DFT results

Calculations on ordered Hf₀.₅Zr₀.₅O₂ (P2₁/c) with HSE06, of the electrons alone, at long wavelengths yield a birefringence of 0.120 and a refractive index (RI) of 2.052.
Calculations on MgNi3O4 (Pm-3m) with HSE06, on the structure from r2SCAN+U, of the electrons alone, at long wavelengths yield a birefringence of 0.000 and a refractive index (RI) of 2.146.
Measurements on Ca2BeSi2O7 (P-421m) find a refractive index of 1.664 (gugiaite, at 589 nm, single value). With r2SCAN, of the electrons alone, at long wavelengths, we obtain for Ca2BeSi2O7 (P-421m) a birefringence of 0.013 and a refractive index (RI) of 1.689.
With HSE06, of the electrons alone, at long wavelengths, we obtain for Pb₂P₂O₇ (P1̄) a birefringence of 0.029 and a refractive index (RI) of 1.833.
When LaNbO4 (C2/c) is measured, the refractive index is 2.087 (at 589 nm, least principal value). Calculations on t-LaNbO₄ with r2SCAN, of the electrons alone, at long wavelengths yield a birefringence of 0.049 and a refractive index (RI) of 2.081.
With r2SCAN, of the electrons alone, at long wavelengths, we obtain for Ca₂ZnGe₂O₇ (P4̄2₁m) a birefringence of 0.007 and a refractive index (RI) of 1.768.
With HSE06, of the electrons alone, at long wavelengths, we obtain for Ba₂ZnTeO₆ (Fm3̄m) a birefringence of 0.000 and a refractive index (RI) of 1.991.
With r2SCAN, of the electrons alone, at long wavelengths, we obtain for Ba2ZnO3 (C2/c) a birefringence of 0.045 and a refractive index (RI) of 2.004.
Calculations on CaV2O6 (C2/m) with r2SCAN, of the electrons alone, at long wavelengths yield a birefringence of 0.249 and a refractive index (RI) of 1.935.
With r2SCAN, of the electrons alone, at long wavelengths, we obtain for InGa₂AlO₆ (C2/c) a birefringence of 0.047 and a refractive index (RI) of 1.913.
With HSE06, on the structure from r2SCAN, of the electrons alone, at long wavelengths, we obtain for GdNbO4 (C2/c) a birefringence of 0.103 and a refractive index (RI) of 2.076.
Calculations on La6MoO12 (R-3) with r2SCAN, of the electrons alone, at long wavelengths yield a birefringence of 0.071 and a refractive index (RI) of 2.140.
Calculations on TiW₂O₈ (C2/m) with r2SCAN, of the electrons alone, at long wavelengths (remark: relaxed again to a c axis 6% longer than its try's) yield a birefringence of 0.218 and a refractive index (RI) of 2.145.
Calculations on CaNiTeO6 (P312) with r2SCAN+U, of the electrons alone, at long wavelengths yield a birefringence of 0.547 and a refractive index (RI) of 2.215.
With r2SCAN, of the electrons alone, at long wavelengths, we obtain for Nd₂Si₂O₇ (P2₁/c) a birefringence of 0.036 and a refractive index (RI) of 1.860.
In experiments on Zn2GeO4 (R-3), the refractive index is 1.769 (at 589 nm, middle principal value). With HSE06, of the electrons alone, at long wavelengths, we obtain for tetragonal spinel Zn₂GeO₄ a birefringence of 0.001 and a refractive index (RI) of 1.920.